First-principles data

a-Na₂Si₂O₅, one H2 molecule, at one cell's bottleneck, in a ring of 2 Na, 4 Si and 6 O atoms, centred 2.25 Å from the nearest atom of the undisturbed glass, closest contact H to O 2.10 Å / PBE0-D3(BJ) on r²SCAN+rVV10 geometries (remark: not checked against measurements; a learned potential made the glass; one of the path's saddles is unconfirmed, so the barrier may be too low) / gas permeation barrier, taken as the maximum insertion energy along the easiest path through the glass with respect to the free gas: 0.36 eV / percolation barrier for diffusion through the glass, measured from the deepest site: 0.58 eV
amorphous SiOₓ with x = 1.5 (modelled as Si44O66), one NH3 molecule, at one cell's bottleneck, in a ring of 8 Si and 7 O atoms, centred 1.72 Å from the nearest atom of the undisturbed glass, closest contact H to O 1.90 Å / PBE0-D3(BJ) on r²SCAN+rVV10 geometries (remark: not checked against measurements; the glass is a bond-switching model; for the intact gas, which may also react with the glass) / gas permeation barrier, taken as the maximum insertion energy along the easiest path through the glass with respect to the free gas: 0.72 eV / percolation barrier for diffusion through the glass, measured from the deepest site: 1.40 eV
normal-density amorphous SiO₂ generated by bond switching, one NO molecule, at one cell's bottleneck, in a ring of 7 Si and 7 O atoms, centred 2.33 Å from the nearest atom of the undisturbed glass, closest contact N to O 2.56 Å / r²SCAN+rVV10 (remark: not checked against measurements; the glass is a bond-switching model; the search can miss sites where the gas takes an electron or reacts) / gas permeation barrier, taken as the maximum insertion energy along the easiest path through the glass with respect to the free gas: 0.37 eV / percolation barrier for diffusion through the glass, measured from the deepest site: 0.73 eV / zero-point vibrational energy correction to the permeation barrier height: 0.05 eV
a-As₂Se₃, one NO molecule, at one cell's bottleneck, centred 1.89 Å from the nearest atom of the undisturbed glass, closest contact N to As 2.17 Å / rev-vdW-DF2 on r²SCAN+rVV10 geometries (remark: not checked against measurements; a learned potential made the glass; the search can miss sites where the gas takes an electron or reacts; what the saddle joins is unconfirmed; the gas is partly an ion, which semilocal DFT favours) / gas permeation barrier, taken as the maximum insertion energy along the easiest path through the glass with respect to the free gas: 0.38 eV / percolation barrier for diffusion through the glass, measured from the deepest site: 0.80 eV